Task: estimate the rev-vdW-DF2 result for AlH(CH3)2 adsorbed on Al/Ni-terminated NiAl(110) precovered with 7.5 CH3 per nm² (0.94 nm² cell) (remark: the layer rearranges into a lower form than its reference; an adsorbed state may be short-lived).
Answer: shortest adsorbate-to-substrate Al–Ni bond distance 2.56 Å, shortest bond from adsorbate Al to surface Al 2.87 Å, shortest adsorbate-to-substrate H–Ni bond distance 1.54 Å, d_max(Al-C) within the adsorbate 2.02 Å and intra-adsorbate Al–H bond length 1.85 Å